First-principles data

r2SCAN+D3(BJ)-ATM predicts that P substituting for S in a sheet of MoSSe (1 in 12) (remark: doubtful) has a VBM depth below vacuum of 6.07 eV.
TASK predicts that a two-dimensional crystal of SnTiHfS₆ [Cm, no. 8] (2 layers thick) (remark: doubtful) has a VBM depth below vacuum of 6.91 eV.
DFT-HSE06 gives a two-dimensional crystal of NpO₂F₂ [R3̄m, no. 166] (2 layers thick) a VBM depth below vacuum of 9.62 eV.
optPBE-vdW predicts that Al₃Ga₂N₅(001) surface [I4/mmm, no. 139] (10.3 Å thick film) has a VBM depth below vacuum of 5.11 eV.
HISS predicts that double perovskite NbAlCa₂O₆(010) surface (5.4 Å thick film) has a VBM depth below vacuum of 6.63 eV.
r2SCAN+D4 gives the (010) surface of AgCdAlTe3 [Cm] (6.6 Å film) a VBM depth below vacuum of 5.43 eV.
HISS predicts that a slab model of the (001) surface of SnSr₂ (~10 Å thick, outermost Sr replaced by Eu) has a VBM depth below vacuum of 2.75 eV.
DFT-HSE06 gives GaAuSe₂(010) surface [Pna2₁, no. 33] (8.5 Å thick film) a VBM depth below vacuum of 6.29 eV.
DFT-PBEsol predicts that a neutral selenium vacancy defect (next to 1 Ga and 2 In) in a sheet of Ga₃InSe₃S (supercell size: 32 atoms) (remark: doubtful) has a VBM depth below vacuum of 5.57 eV.
DFT-PBEsol gives RbO₂F₂(010) surface [C2/m, no. 12] (8.8 Å thick film) a VBM depth below vacuum of 6.06 eV.
HISS predicts that Eu₂O₂S(101̄1) surface [P3̄m1, no. 164] (11.9 Å thick film) has a VBM depth below vacuum of 2.45 eV.
r2SCAN+D4 predicts that the (11-20) surface of AgTlO2 [R-3m] (8.6 Å film) has a VBM depth below vacuum of 5.32 eV.
mBEEF gives the (100) surface of Rb2HgGeSe4 [I-4] (7.7 Å film) a VBM depth below vacuum of 5.49 eV.
DFT-r2SCAN predicts that Nb₂LaO₆(010) surface [C2/m, no. 12] (8.1 Å thick film) has a VBM depth below vacuum of 3.95 eV.
DFT-r2SCAN gives GaAgS₂(100) surface [Pmn2₁, no. 31] (3.9 Å thick film) a VBM depth below vacuum of 5.82 eV.
DFT-r2SCAN gives Al₂GaInO₆(001) surface [C2/c, no. 15] (7.8 Å thick film) a VBM depth below vacuum of 6.85 eV.
DFT-r2SCAN predicts that BiVO₃(100) surface [Pnma, no. 62] (8.4 Å thick film) has a VBM depth below vacuum of 4.03 eV.
DFT-PBEsol predicts that HgAg₂SiSe₃Te(010) surface [Cm, no. 8] (8.3 Å thick film) has a VBM depth below vacuum of 5.66 eV.
N12 predicts that BiCuBaSe₃(010) surface [P2₁/m, no. 11] (4.2 Å thick film) has a VBM depth below vacuum of 4.12 eV.
DFT (LDA) gives ZnCd₄STe₄(112̄0) surface [R3m, no. 160] (6.6 Å thick film) a VBM depth below vacuum of 5.49 eV.
HSE12 predicts that the (010) surface of Bi2SSe2 [Pnma] (8.1 Å film) has a VBM depth below vacuum of 6.20 eV.
mTASK gives the (100) surface of In2AlNP2 [Imm2] (9.4 Å film) a VBM depth below vacuum of 5.08 eV.
TASK gives Be₂MgSe₃(010) surface [Cc, no. 9] (17.3 Å thick film) a VBM depth below vacuum of 6.14 eV.
DFT-r2SCAN predicts that Mn₂CrSrF₈(100) surface [Cmmm, no. 65] (7.0 Å thick film) (remark: not the ground state) has a VBM depth below vacuum of 3.93 eV.
r2SCAN+D3(BJ) predicts that HgCu₂SiS₃Se(010) surface [Cm, no. 8] (15.5 Å thick film) has a VBM depth below vacuum of 5.64 eV.
DFT (LDA) gives Al₄PAs₂Sb(100) surface [I4̄2m, no. 121] (5.7 Å thick film) a VBM depth below vacuum of 5.58 eV.
DFT-HSE06 gives IrAsTe(001) surface [P2₁/c, no. 14] (12.4 Å thick film) a VBM depth below vacuum of 5.12 eV.
HSEsol gives the (010) surface of CdZnO2 [Cmc21] (6.3 Å film) (remark: doubtful: this k-mesh is coarse for a metal) a VBM depth below vacuum of 6.23 eV.
WC gives AgF₂H(112̄0) surface [R3̄m, no. 166] (9.2 Å thick film) a VBM depth below vacuum of 5.86 eV.
DFT-PBEsol predicts that CdCu₂GeSeTe₃(010) surface [Cm, no. 8] (4.3 Å thick film) has a VBM depth below vacuum of 5.24 eV.
DFT-HSE06 predicts that CuScSe₂(112̄0) surface [P3m1, no. 156] (3.9 Å thick film) has a VBM depth below vacuum of 5.91 eV.
DFT-HSE06 predicts that the (110) surface of NaAuC2 [P4/mmm] (7.9 Å film) has a VBM depth below vacuum of 6.08 eV.